Calculated properties

AuCuAl [No. 40], palladium on the gold site, 1 out of 12 / r²SCAN+SOC / density of states within about 0.4 eV of the Fermi level: 0.259 states/eV per atom